DFT results

At the HSE06 level, monoclinic BeMoN₄WZn [Pm, monoclinic] shows a theoretical minimum direct energy gap of 1.64 eV.
At the r2SCAN+rVV10 level, BiCuVO6 [P1] shows an atomic volume of 12.9 Å3/atom.
At the r2SCAN+rVV10 level, hexagonal Mg₂NiP₂ [P6₃/mmc, hexagonal] shows a total magnetic moment per atom of 0.08 μB per atom.
According to r2SCAN, orthorhombic CoGa₆Mn [Cmmm, orthorhombic] has a D_calc of 6.95 g/cc, an energy above the convex hull of competing phases of 29 meV atom⁻¹, a cohesive energy of 3.27 eV atom⁻¹ and a density of states at the Fermi level of 0.15 per eV per atom.
According to r2SCAN+rVV10, monoclinic CuNO₆W [P2₁/c, monoclinic] has a D_calc of 5.85 g/cc, an energy above the convex hull of competing phases of 51 meV atom⁻¹ and a cohesive energy of 5.09 eV atom⁻¹.
According to r2SCAN, monoclinic B₄Mo₄Rh [C2/m, monoclinic] has a formation energy of -0.46 eV atom⁻¹.
At the r2SCAN+U level, monoclinic Fe₃La₅Ni₃O₁₈ [Cm, monoclinic] shows an atomic volume of 11.7 Å3/atom.
According to r2SCAN, Cu2PtSi [P21/m] has a D_calc of 11.04 g/cc, an energy above the convex hull of competing phases of 54 meV atom⁻¹, a cohesive energy of 4.83 eV atom⁻¹ and a density of states at the Fermi level of 0.24 per eV per atom.
According to r2SCAN, tetragonal O₂Sc₂Sr [I4/mmm, tetragonal] has a D_calc of 3.41 g/cc, an energy above the convex hull of competing phases of 101 meV atom⁻¹, a cohesive energy of 5.58 eV atom⁻¹ and a density of states at the Fermi level of 0.46 per eV per atom.
According to r2SCAN, monoclinic Mg₃O₅Zr [C2/m, monoclinic] (without spin polarization) has a theoretical VBM–CBM gap of 4.01 eV.
According to r2SCAN, tetragonal MoN₅Ti₃ [I-4, tetragonal] has a formation energy of -1.43 eV atom⁻¹.
At the r2SCAN level, tetragonal AuFe₃Pd₄ [P4/mmm, tetragonal] shows a modulus of elasticity in shear of 57 GPa and an elastic modulus (E) of 154 GPa.